Computed values

r2SCAN molecular dynamics predicts that the recoil ejection of ZnCl from the surface of amorphous InGaZnO4 slab, bare before O was replaced by 2 Cl at 0.9 per nm² (outward-normal kick to the whole ZnCl group incl. shared ligands, 2 Zn-O, 1 Zn-Cl and 1 Cl-Zn bonds to the surface, Zn 1.37 Å below the highest atom, 1.16 nm² cell, 0 K, one trajectory, 12.04 eV recoil) (remark: a learned potential made the glass) has a perpendicular kinetic energy E_⊥ of ZnCl at 92.63 fs of 3.61 eV, a perpendicular kinetic energy E_⊥ of ZnCl at 113.88 fs of 2.52 eV, a perpendicular kinetic energy E_⊥ of ZnCl at 138.23 fs of 1.83 eV and a perpendicular kinetic energy E_⊥ of ZnCl at 167.68 fs of 1.52 eV.